First-principles data

| compound | system | theory | remark | core-level Al 2p3/2 binding energy (from the vacuum level of the adsorbate-free surface, calibrated to one measured line) [eV] |
|---|---|---|---|---|
| clean α-Al2O3(0001) | surface Al atom (bonded to 3 O, and to Cl of the adsorbate; 0.7 Å above the adsorbate-free surface's top heavy atom) beside intact adsorbed MoOCl4, coverage = 0.73/nm2 | HSE06 ΔSCF on r2SCAN+rVV10 geometries | its lab check passed, but had no case like this; partly dissociated, with a bond stretched by over 18%; its calibration, in a metal, may not carry over; a bond of the surface opens | 79.27 |